Calculated properties

trigonal Si₂CGe (P3m1) | DFT (PBEsol) | lattice constant a: 3.420 Å | lattice constant c: 5.926 Å | density: 3.896 g/cm³ | mean distance to the nearest neighbour: 2.033 Å | shortest distance between two atoms: 1.909 Å
tetragonal VScSi₂S₂ (P4mm) | DFT (PBE) | density of states within about 0.4 eV of the Fermi level: 0.452 states/eV per atom
orthorhombic ordered WGe₀.₅Si₁.₅ (Cmmm) | SevenNet-0 (machine-learned potential) | bulk modulus: 198 GPa
triclinic Sn₄Ge₅Si₅ (P1), neutral tin-on-germanium antisite defect (site 3 of 5), simulation box of 28 atoms | r2SCAN meta-GGA | density of states within about 0.4 eV of the Fermi level: 0.024 states/eV per atom
orthorhombic SnCs₂Br₂I₄ (Imm2), (110) slab, slab thickness = 20.6 Å | RPBE | electron affinity: 5.1 eV
ThCoSn (P-62m) | r2SCAN meta-GGA | volume: 21 Å³/atom
tetragonal PdCoFe₂ (P4/mmm), (110) slab, slab thickness = 5.8 Å | DFT (PBE) | net moment: 2.0 μB/atom
trigonal ordered K₁.₅Na₀.₅TeO₄ (P3̄m1) | MACE-MPA-0 (machine-learned potential) | shear modulus (Hill average): 13.76 GPa | Young's modulus (Hill average): 35.54 GPa | elastic constant C11: 48.85 GPa | elastic constant C12: 19.28 GPa | elastic constant C13: 12.38 GPa | elastic constant C33: 71.58 GPa